Simulation summary

Within TASK on r2SCAN geometries, heavily doped InGaZnO4 (R3m) in which 3.1×10²¹ titanium atoms per cm³ replace 25% of the zinc atoms (ordered uncharged dopants of point symmetry m, crystal with separate gallium and zinc layers, r2SCAN-optimized lattice of the undoped material, spin-orbit effects ignored) (remark: not checked against measurements; another form is close in energy, and other methods may prefer it; dopant states pin the Fermi level, so the carrier count is an estimate; the valence band edge is ill-defined) is found to have a mean energy of the fourth-lowest majority-spin Ti d level in the conduction band (above the valence band edge) of 5.83 eV, a bottom of the fourth-lowest majority-spin Ti d level in the conduction band (above the valence band edge) of 5.20 eV, a top of the fourth-lowest majority-spin Ti d level in the conduction band (above the valence band edge) of 7.43 eV, a filling of the fourth-lowest majority-spin Ti d level in the conduction band of 0.0 % and a share on Ti of the fourth-lowest majority-spin Ti d level in the conduction band of 63 %.